{"compound": "rhombohedral BSe (boron monoselenide)", "space_group": "R-3m", "system": "biaxially strained by -1% in the (0001) plane", "method": "MACE-MPA-0+D3(BJ) (machine-learned potential)", "remark": "doubtful: it relaxed to a cell whose proportions differ from the given one's by over 8%", "energy relative to the unstrained structure [meV per atom]": 2.599, "⟨σ_∥⟩ (tension positive) [GPa]": -2.351}
{"compound": "hexagonal ordered W0.25Mo0.75Se2", "space_group": "P-6m2", "system": "under uniaxial strain of +1.5% in the [11-20] direction", "method": "PET-OMAD-S+D3(BJ) (machine-learned potential)", "energy relative to the unstrained structure [meV per atom]": 2.293, "applied uniaxial stress (σ > 0 for tension) [GPa]": 2.582}
{"compound": "cubic AlCa3O", "space_group": "Pm-3m", "system": "under uniaxial strain of -1% in the [110] direction", "method": "DFT-PBEsol", "remark": "doubtful: the k-mesh, or the interpolation on it, may be too coarse", "energy relative to the unstrained structure [meV per atom]": 0.683, "applied uniaxial stress (σ > 0 for tension) [GPa]": -0.955}
{"compound": "tetragonal Li2MgSiTe4", "space_group": "I-42m", "system": "+2% strain along [100], no Poisson relaxation", "method": "DFT (r2SCAN)", "energy relative to the unstrained structure [meV per atom]": 1.622, "applied uniaxial stress (σ > 0 for tension) [GPa]": 0.852}
{"compound": "tetragonal Al2GaN3", "space_group": "I4/mmm", "system": "biaxially strained by +0.8% in the (001) plane", "method": "PET-OMAD-S (machine-learned potential)", "energy relative to the unstrained structure [meV per atom]": 1.401, "⟨σ_∥⟩ (tension positive) [GPa]": 3.160}
{"compound": "Ba3SrNb2O9", "space_group": "P-3m1", "system": "-4.5% biaxial strain in the (10-10) plane", "method": "SevenNet-0 (machine-learned potential)", "energy relative to the unstrained structure [meV per atom]": 31.51, "⟨σ_∥⟩ (tension positive) [GPa]": -7.045}
{"compound": "InAl3N3P", "space_group": "Pm", "system": "-2.25% biaxial strain in the (001) plane, other dimensions held", "method": "SevenNet-0+D3(BJ) (machine-learned potential)", "energy relative to the unstrained structure [meV per atom]": 12.07, "⟨σ_∥⟩ (tension positive) [GPa]": -6.496}
{"compound": "orthorhombic ZrGeO4 (zirconium orthogermanate)", "space_group": "Cmmm", "system": "(010) plane strained biaxially by +1.6%, remaining dimensions unchanged", "method": "DFT (r2SCAN)", "energy relative to the unstrained structure [meV per atom]": 11.07, "⟨σ_∥⟩ (tension positive) [GPa]": 10.11}